Calculations on tetragonal Sn<sub>2</sub>HgMgSb<sub>4</sub> (I-4) with PET-OMAD-S (machine-learned potential) yield a Hill-averaged shear modulus G<sub>H</sub> of 19.07 GPa, a modulus of elasticity (Hill average) of 49.82 GPa, a C11 of 59.97 GPa, a C12 of 35.06 GPa, a C13 of 34.40 GPa and a C33 of 58.39 GPa.